Formula & System & Functional & Remark & Overall free-energy barrier ΔG‡ (25 °C, largest climb from the reactants or any earlier minimum) [kJ mol⁻¹] & Base-10 logarithm of the per-bond Eyring rate in s⁻¹ at 25 °C and an etchant concentration of 1 mol L⁻¹ \\
\hline
the aqueous cleavage of the Si-N bond of SiF3-N(SiH3)2 (a cluster model of silicon nitride) by F⁻ & 3 further explicit waters, etchant at 1 mol/L, associative path & ωB97M-V/SMD//B3LYP-D4 & this method missed its lab check; ωB97M-V's Si-N barriers are far below those from measured etch rates & 61.0 & 2.1 \\
aqueous-phase scission of the silicon–nitrogen bond in Si(CH2SiH3)(OH)2-NHSiH3 (a molecular model for SiCN) by the HF2⁻ ion & extra explicit waters: 3, etchant: 1 M, mechanism: associative & r2SCAN-D4/SMD//B3LYP-D4 & this method missed its lab check; ωB97M-V's Si-N barriers are far below those from measured etch rates & 58.2 & 2.6 \\
aqueous-phase Si–Br cleavage through HF attack on a Si(SiH3)3–Br cluster representing silicon after halogen etching & extra explicit waters: 2, etchant: 1 M, mechanism: associative & PBE0-D3(BJ)/SMD//B3LYP-D4 & this method missed its lab check & 54.9 & 3.2 \\
aqueous-phase scission of the germanium–oxygen bond in Ge(OH)3-OGe(OH)3 (a molecular model for GeO2) by the H2PO4⁻ ion & extra explicit waters: 3, etchant: 1 M, mechanism: associative & ωB97M-V/C-PCM//B3LYP-D4 & this method missed its lab check & 45.3 & 4.9 \\